First-principles data

GGA-PBEsol gives Al5N2As3 in I-4m2 (remark: doubtful) a static dielectric constant of 14.0.

optB88-vdW gives RuCoPbO6 in P312 (at 8 GPa) a density of states within about 0.2 eV of the Fermi level of 0.529 states/eV per atom, a spin polarisation near the Fermi level of 15.66 % and a largest spin moment on one atom of 0.458 μB.

r²SCAN predicts that Sr2HfSe4 in Pbam (on the lattice of Sr2HfS4) (remark: without LO-TO splitting) has a highest zone-center phonon frequency of 237 cm⁻¹.

GGA-PBEsol predicts that K$_{5}$CuSbAs in R3m has a bulk modulus of 18 GPa.

PET-MAD-S 1.6 (machine-learned potential) gives GaAl2BN4 in I-42m (at 6 GPa) a mean lattice thermal conductivity at 300 K of 80.81 W/(m K), a lattice thermal conductivity across the c axis at 300 K of 86.35 W/(m K), a lattice thermal conductivity along the c axis at 300 K of 69.72 W/(m K) and a mean lattice thermal conductivity at 300 K with a single isotope of each element of 84.85 W/(m K).

PET-MAD-S 1.6 (machine-learned potential) predicts that Ti$_{6}$PtAl in Pm$\bar{3}$ has a lowest optical phonon at the zone centre (negative if imaginary) of 116.9 cm⁻¹.

GGA-PBEsol gives cubic perovskite SrSiO$_{3}$ (uniaxial [110] strain of -2.4%, laterally clamped) a calculated smallest direct gap of 3.817 eV.

GGA-PBEsol predicts that CaMgZn in I4mm (in the CaMgCu lattice) has a resistivity at 300 K of 14.0 μΩ cm.

r²SCAN gives Au$_{3}$Si in P6$_{3}$/mmc a volume of 17.4 Å³ per atom.

r²SCAN gives HfZrV$_{10}$ in C2/m (biaxial ε$_{∥}$ = +1.6%, (001) plane) a volume of 14.9 Å³ per atom.

HSE predicts that CoRu$_{3}$ in C2/m has a formation energy of 0.42 eV per atom.

r²SCAN gives La$_{2}$YCd in P4/mmm a density of 6.339 g/cm³, a mean distance to the nearest neighbour of 3.498 Å, a lattice constant a of 4.947 Å, a lattice constant c of 5.128 Å and a mean distance from the Cd site to its 12 nearest neighbours of 3.541 Å.

r2SCAN+D3(BJ) gives LiNb$_{3}$O$_{8}$ in C2/c a mean electron effective mass of 1.56 electron masses.

rev-vdW-DF2+SOC gives Ba$_{2}$OsBiO$_{6}$ in R$\bar{3}$ (uniaxial strain ε = +1.5% along [1$\bar{1}$00]) (remark: not the ground state) a net magnetic moment of 0.26 μB per atom.

vdW-DF2 predicts that La$_{3}$Au$_{3}$Bi$_{2}$SbH$_{3}$ in R3 (remark: without LO-TO splitting) has a highest zone-center phonon frequency of 1326 cm⁻¹.

PET-OMAD-S (machine-learned potential) gives Ta$_{2}$W$_{5}$ in R$\bar{3}$m a formation energy of -0.08 eV per atom.